Calculated properties

Task: estimate the DD-PBE0 on HSE06 geometries result for a Bi atom occupying a Hf lattice site in monoclinic hafnium oxide (charge 0, spin 1/2, about C1 symmetry, nucleus: O with 2 Hf at 2.03 to 2.11 Å and 1 Bi at 2.13 Å, 2.13 Å from the atom with the most spin) (remark: this charge is never the stable one).
Answer: isotropic ¹⁷O hyperfine constant A_iso -46.7 MHz, anisotropic ¹⁷O hyperfine coupling constant b (A∥ = a + 2b) -18.3 MHz, CQ(¹⁷O) -4.01 MHz and net spin within the atom's Voronoi cell 0.107 electrons